Simulation summary

DD-RSH-CAM run on wurtzite cadmium selenide, substitutional As impurity at the Se site (As_{Se}) (remark: spin-orbit coupling matters here, and is left out; this method missed its lab check) finished: acceptor ionization energy (-/0) = 0.89 eV, charge-state transition level (-/0) under the CBM = 1.21 eV; vs experiment: CdSe (P63mc): defect level above the valence band = 750 meV, or 0.75 eV (for As, acceptor)
HISS run on beta-Si3N4 (space group P63/m), Ir on Si's site, net spin 1 μB at charge -2 and 0 μB at charge -3, in a metastable form at charge -2 (remark: the spin is unsure; this method missed its lab check) finished: charge-state transition level (3-/2-) referenced to the VBM = 4.98 eV, charge-state transition level (3-/2-) under the CBM = 1.65 eV
HSE run on sapphire (alumina), substitutional Be impurity at the Al site (Be_{Al}), ground-state structure at each charge state q (remark: not checked against measurements) finished: charge-state transition level (0/+) referenced to the VBM = 0.83 eV, d(ET − EV)/dp, +1/0 level = -8 meV/GPa, pressure coefficient of the (+1/0) transition level relative to the conduction band, as depth below the CBM = 59 meV/GPa
HSE run on S site substituted by O2 in free-standing 2D 1T-HfS2 (remark: such values missed their lab check) finished: charge-state transition level (2-/0) referenced to the VBM = 1.55 eV, charge-state transition level (2-/0) under the CBM = 0.63 eV, position of the 0/-2 defect transition level relative to E_vac = -5.51 eV
DD-RSH-CAM run on BN (space group F-43m), Mg on B's site (remark: this method missed its lab check) finished: acceptor ionization energy (-/0) = 1.21 eV, charge-state transition level (-/0) under the CBM = 5.33 eV
HSE run on zinc-blende GeSi (space group F-43m), substitutional Mn impurity at the Si site (Mn_{Si}), ordered phase of the alloy, minimum-energy defect configuration at each q (remark: not checked against measurements) finished: acceptor ionization energy (-/0) = 0.39 eV, d(ET − EV)/dp, 0/-1 level = 3 meV/GPa, pressure coefficient of the (0/-1) transition level relative to the conduction band, as depth below the CBM = -21 meV/GPa
DD-r2SCAN run on 4H-silicon carbide, native C interstitial (C_{i}), total magnetization (μB): 0 for q = +2, 1 for q = +1 finished: charge-state transition level (+/2+) referenced to the VBM = 1.08 eV, charge-state transition level (+/2+) under the CBM = 2.43 eV
DD-r2SCAN run on diamond cubic silicon, substitutional Tl dopant (Tl_{Si}), ground-state structure at each charge state q finished: acceptor ionization energy (-/0) = 0.21 eV, d(ET − EV)/dp, 0/-1 level = -3 meV/GPa, pressure coefficient of the (0/-1) transition level relative to the conduction band, as depth below the CBM = -14 meV/GPa; vs experiment: Si (Fd-3m): defect level above the valence band = 260 meV, or 0.26 eV (for Tl, acceptor, substitutional)
HSE run on monoclinic HfO2 (space group P21/c), interstitial Ta, net spin 1 μB at charge -2 and 0 μB at charge -3 (remark: one charge is never the lowest (negative U)) finished: charge-state transition level (3-/2-) referenced to the VBM = 5.52 eV, charge-state transition level (3-/2-) under the CBM = 0.20 eV
r2SCAN+rVV10+SOC run on substrate-free 1L 2H-MoS2 containing an intralayer Mo interstitial (remark: the same atoms are lower as another defect; such values missed their lab check) finished: charge-state transition level (0/+) referenced to the VBM = 0.20 eV, donor ionization energy (0/+) = 1.53 eV, position of the +1/0 defect transition level relative to E_vac = -5.92 eV, acceptor ionization energy (-/0) = 1.95 eV, charge-state transition level (-/0) under the CBM = -0.22 eV, position of the 0/-1 defect transition level relative to E_vac = -4.18 eV
HSE run on zinc-blende gallium arsenide, Cu–O defect pair (Cu_{Ga}–O_{As}), ground-state structure at each charge state q finished: acceptor ionization energy (-/0) = 0.21 eV, d(ET − EV)/dp, 0/-1 level = -3 meV/GPa, pressure coefficient of the (0/-1) transition level relative to the conduction band, as depth below the CBM = 121 meV/GPa
PBEsol on r2SCAN geometries run on Cu_i in amorphous In2O3, most stable site in each amorphous cell, cell-averaged (remark: not checked against measurements; a learned potential made the glass; charge or spin leaves the guest in some cells; this method may prefer other sites) finished: charge-state transition level (+/2+) referenced to the VBM = 0.03 eV
HSE run on Bi adatom on a freestanding 1T-phase SnS2 monolayer (remark: a shallow level, mostly set by the cell's size; depends on the cell's size; such values missed their lab check) finished: charge-state transition level (0/+) referenced to the VBM = 2.05 eV, donor ionization energy (0/+) = 0.47 eV, position of the +1/0 defect transition level relative to E_vac = -5.39 eV
DD-RSH-CAM run on AlAs4In3 (space group P-43m), interstitial Ta (Ta_{i}), ordered alloy (remark: a lower state may be missing; spin-orbit coupling matters here, and is left out; less sure for a partly filled d or f shell; this method missed its lab check) finished: charge-state transition level (3+/4+) referenced to the VBM = 0.34 eV, charge-state transition level (3+/4+) under the CBM = 0.81 eV
DD-r2SCAN run on 2H-aluminum nitride, Ge–vacancy defect pair (Ge_{Al}–V_{Al}), ground-state structure at each charge state q (remark: not checked against measurements) finished: acceptor ionization energy (-/0) = 2.56 eV, d(ET − EV)/dp, 0/-1 level = 1 meV/GPa, pressure coefficient of the (0/-1) transition level relative to the conduction band, as depth below the CBM = 43 meV/GPa
DD-r2SCAN run on HfSiO4 (space group I41/amd), P on Si's site, net spin 1 μB at charge -4 and 0 μB at charge -5 (remark: it has rearranged away from the named sites; one charge is never the lowest (negative U); an unsure charge correction) finished: charge-state transition level (5-/4-) referenced to the VBM = 7.37 eV, charge-state transition level (5-/4-) under the CBM = 1.21 eV